{"formula": "monoclinic HfO2", "sg": "P21/c", "case": "N on O's site, in its lowest form at each charge", "xc": "HSE06", "remark": "the supercell may bias an open shell's anisotropy; not checked against measurements", "ε(+4/+2) − E_VBM at ΔV/V = -1.5% (hydrostatic) [eV]": 1.238, "ε(+4/+2) − E_VBM at ΔV/V = +1.5% (hydrostatic) [eV]": 1.355, "(+4/+2) charge transition level above the VBM at -2% biaxial strain in the (001) plane [eV]": 1.360, "(+4/+2) charge transition level above the VBM at +2% biaxial strain in the (001) plane [eV]": 1.320, "CTL (+4/+2) referenced to the valence band edge at -1% strain, uniaxial loading along [100] [eV]": 1.289, "CTL (+4/+2) referenced to the valence band edge at +1% strain, uniaxial loading along [100] [eV]": 1.297}